When the Be(Al)–Zr(Al) center in AlN (defect charge +1, C1 point symmetry) is calculated with HSE06 at r²SCAN's lattice, the ⟨d(Be–N)⟩ over 3 N neighbors of the defect Be is 1.704 Å.